crystal  system  functional  remark  Gibbs free energy of the product complex relative to the separated reactants at 25 °C [kJ mol⁻¹]
Si–N bond-breaking reaction between HF2⁻ and a cluster mimicking silicon nitride (Si(NH2)F2-N(SiH3)2) under aqueous conditions  3 further explicit waters, etchant at 1 mol/L, associative path  ωB97M-V/SMD//B3LYP-D4  this method missed its lab check  -104.0
the aqueous cleavage of the In-P bond of InCl2(H2O)-PH2 (a cluster model of InP) by HF  3 further explicit waters, etchant at 1 mol/L, a path on which the metal first binds the new group  ωB97M-V/SMD//B3LYP-D4  this method missed its lab check; includes the metal's uptake of water; the metal may hold too few waters  1.5
aqueous-phase reaction of OH⁻ with the hydrogen-terminated Si9 cluster of Si(100) that cleaves the SiH-Si bond under the surface dimer  3 further explicit waters, etchant at 1 mol/L, associative path  ωB97M-V/C-PCM//B3LYP-D4  this method missed its lab check  -63.0
aqueous cleavage of the Si-O bond of SiF3-OSi(CH3)3 (a cluster model of a silylated oxide or low-k film) by F⁻  3 further explicit waters, etchant at 1 mol/L, associative path  ωB97M-V/C-PCM//B3LYP-D4  this method missed its lab check  -14.8
rupture by HF in an aqueous medium of the silicon-silicon bond in the SiH2(OH)-Si(GeH3)3 cluster used to model SiGe  3 further explicit waters, etchant at 1 mol/L, associative path  PBE0-D3(BJ)/SMD//B3LYP-D4  this method missed its lab check  -65.9
aqueous cleavage of the Si-N bond of Si(OSi(OH)3)(OH)2-NHSiH3 (a cluster model of nitride with silica on it) by HF2⁻  3 further explicit waters, etchant at 1 mol/L, associative path  LC-ωPBE-D3(BJ)/SMD//B3LYP-D4  this method missed its lab check  -33.3
Si–Si cleavage in SiH3-SiH3 (Si cluster model, etching species: HCl, solvent: water)  3 further explicit waters, etchant at 1 mol/L, its parts already together, direct path with no adduct  ωB97M-V/SMD//B3LYP-D4  this method missed its lab check; a structure keeps a stray imaginary mode  -44.2
aqueous scission of the silicon–oxygen bond in Si(OH)2F-OSi(OH)3 (a molecular model for SiO2) by H3PO4 in the presence of H3O⁺  3 further explicit waters, etchant at 1 mol/L, its parts already together, associative path  PBE0-D3(BJ)/SMD//B3LYP-D4  this method missed its lab check  19.0
aqueous cleavage of the Si-O bond of Si(OH)2-O in the ring Si(OH)2O(SiH2O)3 (a cluster model of SiO2) by HF  3 further explicit waters, etchant at 1 mol/L, associative path  PBE0-D3(BJ)/SMD//B3LYP-D4  this method missed its lab check  8.2
Si-O bond-breaking step in wet etching of Al silicate by aqueous H3PO4 (cluster model Si(OH)3-OAl(OH)2(H2O))  3 further explicit waters, etchant at 1 mol/L, associative path  r²SCAN-D4/SMD//B3LYP-D4  this method missed its lab check; includes the metal's uptake of water; the metal may hold too few waters; forms with a further bridge, which can be much lower, were left out  -20.2
aqueous cleavage of the Si-N bond of Si(SiH3)(NH2)2-NHSiH3 (a cluster model of silicon-rich nitride) by H3PO4  3 further explicit waters, etchant at 1 mol/L, associative path  ωB97M-V/SMD//B3LYP-D4  this method missed its lab check  -30.8
H3O⁺-assisted cleavage of the Si–N bond of SiF3-N(SiH3)2 (a Si3N4 model cluster) by HF in water  3 further explicit waters, etchant at 1 mol/L, its parts already together, associative path  DLPNO-CCSD(T)/CBS//B3LYP-D4 plus ωB97M-V/SMD solvation  this method missed its lab check  -36.4
GeCl3–OGeH3 + H3O⁺(aq) (Ge–O acid hydrolysis, GeO2 cluster model)  3 further explicit waters, etchant at 1 mol/L, associative path  r²SCAN-D4/SMD//B3LYP-D4  this method missed its lab check  39.6
the aqueous cleavage of the Si-Si bond of Si(OH)3-SiH3 (a cluster model of silicon) by water (helped by F⁻)  3 further explicit waters, etchant at 1 mol/L, associative path  ωB97M-V/C-PCM//B3LYP-D4  this method missed its lab check  -110.3
the aqueous cleavage of the Si-O bond of Si(OH)2F-OSi(OH)3 (a cluster model of SiO2) by HF with acetic acid  3 further explicit waters, etchant at 1 mol/L, its parts already together, associative path  ωB97M-V/SMD//B3LYP-D4  this method missed its lab check  2.4
Ge–O hydrolysis of SiGe oxide by liquid water (cluster model: Ge(OH)2F-OSiH3)  3 further explicit waters, in pure water, associative path  PBE0-D3(BJ)/SMD//B3LYP-D4  this method missed its lab check  9.0